We ran DFT-r2SCAN on an O atom (bonded to 3 In and 1 Zn; 3.07 Å from the defect) at an O vacancy holding two H (charge 0; as two H on metals; the missing O was bonded to 3 In; nearest metals In at 1.8 Å, In at 2.2 Å, In at 2.3 Å, In at 3.1 Å and In at 3.3 Å) in amorphous In-Zn oxide (In:Zn = 5:1) (remark: not checked against measurements; a learned potential made the glass; includes a lasting rearrangement of the glass; with the core hole its sign may differ) and found that its O 1s binding energy shift in the initial-state approximation, relative to the O mean in the pristine film is 0.19 eV and its initial-state O 1s core-level shift (CLS) from the same atom's binding energy in the pristine structure is 0.16 eV.

We ran HISS on regular Si-O bond near the a-Hf₀.₅Zr₀.₅O₂/a-SiO₂ interface (1.5 Å into the amorphous SiO2 from interface 1, total charge 0, reaction: Si-O + H2O → Si-OH + H-O) (remark: one path at one site in one model; an end point may not be fully relaxed; may include a change elsewhere in the stack; not checked against measurements) and found that its ΔE = E_final − E_initial is -0.17 eV.

We ran DD-PBE0 on HSE06 geometries on Ag on Al's site in wurtzite AlN in P63mc (charge 0, spin 1, about C1 symmetry, nucleus: Al with 4 N at 1.88 to 1.90 Å, 4.6 Å from the atom with the most spin) and found that its ²⁷Al CQ is 3.43 MHz and its spin density integrated over the atom's Voronoi cell is 0.000 electrons.

When a surface Hf atom (bonded to 5 O, and to Cl of the adsorbate; 1.6 Å below the adsorbate-free surface's top heavy atom) beside intact adsorbed WCl6 on hydroxylated monoclinic HfO₂(1̄11) surface (2.3 terminal OH/nm², 2.3 bridging OH/nm²) (adsorption density 0.76 nm⁻²) is calculated with PBEsol ΔSCF on r²SCAN+rVV10 geometries (remark: its lab check passed, but had no case like this; its calibration, in a metal, may not carry over; at best metastable, as a reacted form is lower; a bond of the surface opens; less sure for a transition metal in a compound), the Hf 4f7/2 binding energy (referenced to the vacuum level of the adsorbate-free surface, calibrated to one measured line) is 21.12 eV.

When a Zn atom (neighbours O at 1.92, 1.97, 1.99 and 2.04 Å; nearest metal Ga at 2.87 Å; 5.03 Å from the defect) at an O vacancy holding one H (charge 0; as H on metal; the missing O was bonded to 1 Ga and 2 Zn; nearest metals Ga at 1.8 Å, Zn at 1.9 Å, Zn at 1.9 Å, Zn at 3.2 Å and Zn at 3.3 Å) in gallium zinc oxide (amorphous, 1 Ga per 5 Zn) is calculated with DFT-r2SCAN (remark: a learned potential made the glass; it may ionize in a larger cell; this form is never the stable one in HSE06), the s-orbital spin population in the atom's PAW sphere is 0.004 electrons, the atomic p spin population (PAW sphere) is 0.002 electrons and the l = 2 spin population in the atom's PAW augmentation sphere is 0.002 electrons.

We ran PBEsol ΔSCF on r²SCAN+rVV10 geometries on an N atom (in C9H24N3Ti; bonded to 2 C and Ti; one of 2 alike) of reacted Ti(NEtMe)4 (split into C9H24N3Ti (on Si and Ti) and C3H8N (on Ti)) on clean C54-TiSi₂(001) (adsorption density 0.64 nm⁻²) (remark: not checked against measurements; the thin slab distorts; the surface is metastable, as it has a lower form; other products may be lower) and found that its core-level N 1s binding-energy shift (relative to N bonded to 2 C and Ti in gaseous Ti(NEtMe)4, after adding the adsorbate-free surface's work function) is -0.94 eV.

We ran r²SCAN on rescaled PBEsol geometries on a freestanding 0.68-nm-thick (111)-oriented thin film of Pt in Fm3̄m (3-atomic-layer slab, ordered Cl adsorption on the top side at a coverage of 7.5 × 10¹⁴ atoms/cm², conduction along [101̄] at 300 K) (remark: not checked against measurements; the adsorbed atoms are so close that they probably repel and overlap) and found that its Sharvin conductance per unit width with EF shifted by -0.2 eV is 12.8 G₀/nm, its Sharvin conductance per unit width with EF shifted by -0.1 eV is 12.6 G₀/nm, its Sharvin conductance per unit width with EF shifted by +0.1 eV is 12.0 G₀/nm and its Sharvin conductance per unit width with EF shifted by +0.2 eV is 11.0 G₀/nm.

When interstitial O in a non-crystalline In-Ga-Zn mixed oxide (In:Ga:Zn = 3:2:1 by moles of metal) (at a site where it rests at charge 0 as a peroxide ion, with O bonded to In at 2.11 Å, In at 2.34 Å, In at 2.56 Å, and O bonded to In at 2.17 Å, In at 2.26 Å, In at 2.31 Å, Fermi level at the conduction band minimum, against ½O2) is calculated with HISS (remark: a learned potential made the glass; not checked against measurements, and a related check on crystals missed; one site in one model; a lower form exists; includes a lasting rearrangement of the glass), the E_form, charge state -2 is -1.59 eV.